DFT results

- trigonal O₈SiSrV₂ (101̄0) surface [P3̄, trigonal], 4.6 Å thick film: CHGNet 0.3.0+D3(BJ) (machine-learned potential) surface formation energy 0.58 J/m2
- Sn2Ge2Si9C [Cm]: LDA (remark: doubtful: it includes the strain energy of another functional's geometry) alloy formation enthalpy from the Cm parent compounds Ge₄Si₉C and Sn₄Si₉C 7.172 meV/atom
- In2Al2As3Sb [P3m1], S substituting for Sb, 1 in 4: r²SCAN ΔE_sub -0.35 eV
- tetragonal HfO₆Sr₂Ti [I4/m, tetragonal]: TASK (remark: doubtful) directionally averaged hole effective mass (harmonic mean) 1.725 m0